DFT results

We ran DFT (PBEsol) on LiZrPtGa [F-43m, No. 216] and found that its heat of formation is -0.87 eV atom⁻¹. We ran HSE06 hybrid DFT on La4O [Pm-3m, No. 221] and found that its atomic volume is 28.3 Å³/atom. When Ca2Ag3La [P4/mmm, No. 123] is calculated with SevenNet-0 (machine-learned potential), the shear modulus (VRH average) is 13.94 GPa, the Hill Young's modulus E_H is 37.44 GPa, the second-order elastic constant C11 is 54.40 GPa, the second-order elastic constant C12 is 31.66 GPa, the second-order elastic constant C13 is 31.76 GPa and the second-order elastic constant C33 is 59.04 GPa. When Ga3AlAs2Sb2 [R3m, No. 160] (+2% [1-100] uniaxial strain) is calculated with MACE-MPA-0 (machine-learned potential) (remark: without LO-TO splitting), the top zone-centre optical mode is 332 cm^-1. We ran DFT-LDA on Bi2Sb2SeTe5 [C2/m] and found that its atomic volume is 31.4 Å³/atom. When MgAl2TiO6 [R3, No. 146] (uniaxial ε_[0001] = -3.6%, ε_⊥ = 0) is calculated with HSE06 hybrid DFT, the calculated bandgap energy is 5.24 eV. When chalcopyrite CuTlTe2 (-1.5% biaxial strain parallel to (001), zero out-of-plane strain) is calculated with DFT (PBEsol), the frequency of the lowest Γ-point optical mode (negative values denote imaginary frequencies) is 33.87 cm^-1. We ran LC-ωPBE on BeZnSi2Sb4 [I-4, No. 82] and found that its atomic volume is 24.7 Å³/atom. When Sr4ZnIn [P4/mmm, No. 123] is calculated with r2SCAN+SOC, the electronic density of states near the Fermi level (within about 0.2 eV) is 0.767 states/eV per atom. We ran GAM on TiRu2Ge [P4/mmm, No. 123] and found that its calculated bandgap energy is 0.00 eV. We ran rVV10 on SiH3Br [Pmn21] and found that its frequency of the lowest Γ-point optical mode (negative values denote imaginary frequencies) is 35.68 cm^-1. When V8Au [I4/mmm] (+2% biaxial strain in the (001) plane) is calculated with PET-OMat-S (machine-learned potential), the E(ε) − E(0) is 7.618 meV per atom and the avg. in-plane stress (+ = tension) is 4.282 GPa.